Computed values

ωB97M-V/SMD//B3LYP-D4 run on the intermediate in the aqueous cleavage of the Si-O bond of SiH(GeH3)2-OH (a cluster model of SiGe) by water, 3 further explicit waters, in pure water, associative path; at this point: adduct finished: Wiberg bond order between the central Si and the leaving O = 0.50, IAO-derived charge of the silicon center = 1.01 e, q_IAO(leaving O) = -0.91 e
r2SCAN+rVV10 run on clean (100) surface of MgO, ligand transfer O* + SiF4 → O-SiF3* + F*, which hands F to a top Mg atom (originally bonded to 5 O), periodic surface cell, 1.41 nm² in area (remark: not checked against measurements; a higher saddle may lie on the way; a lower path may exist; includes a rearrangement of the surface; the saddle covers only a later part of the step; the saddle covers only part of the step; the saddle may be that of another motion) finished: reverse barrier = 0.04 eV
rev-vdW-DF2 run on Si(CH3)3(N(C(CH3)(NCH3))(CH3))* → Si(CH3)2(N(C(CH3)(NCH3))(CH3))* + CH3* on the Ni(111) surface (remark: this method missed its lab check) finished: energy barrier for the surface reaction from the adsorbed initial state = 0.80 eV, E_a,app (from the gas-phase reactant) = -0.68 eV
RPBE at r2SCAN's lattice run on monoclinic ZrO2, F_i-Si_Zr complex, charge -1, C1 symmetry, local vibrational mode: the 2nd highest of 4, mainly a stretch of O-Si (remark: its lab check passed, but had no case like this) finished: harmonic frequency ω = 1013 cm⁻¹